Simulation summary

We ran r2SCAN meta-GGA on a neutral native As interstitial in rhombohedral InGaAs2 (#146) (32-atom supercell) and found that its max. displacement of host atoms is 0.829 Å.
We ran DFT (PBEsol) on hexagonal Gd3Ag3SiGe2 (#174) and found that its density of electronic states g(E) within roughly 0.4 eV on either side of the Fermi level is 0.337 states/eV per atom, its spin polarisation near the Fermi level is -31.71 %, its largest local spin magnetic moment μ_spin is 6.997 μB and its energy of mixing ΔE_mix (reference states: GdAgSi and GdAgGe, both in space group P-62m) is 0.733 meV/atom.
We ran PET-OMAD-S+D3(BJ) (machine-learned potential) on monoclinic SiSTe (#14) and found that its Hill shear modulus is 13.81 GPa, its isotropic Young's modulus in the Voigt–Reuss–Hill (VRH) scheme is 34.39 GPa and its VRH Poisson's ratio is 0.245.
When Ni substituting for Rh in RhSi2 (C2/m) (1 in 12) is calculated with SevenNet-l3i5 (machine-learned potential), the substitution energy E_sub is 0.68 eV.
We ran HSE06 hybrid DFT on the (11-20) surface of RuRh2Pd (R-3m) (6.7 Å film) and found that its WF is 4.51 eV.
When a Ni-on-Al substitution (site 4 of 5) in rhombohedral In3Al5P8 (#160) (1 of 20 replaced) is calculated with r2SCAN+rVV10, the substitution energy E_sub is 2.66 eV.
When CsSnTe2S (P-1) is calculated with DFT (PBEsol), the bulk modulus K is 13 GPa.
We ran PET-OMat-S (machine-learned potential) on Cs2NbCl4I2 (I4/mmm) (remark: without LO-TO splitting) and found that its highest-frequency Γ mode without LO–TO splitting is 296 1/cm.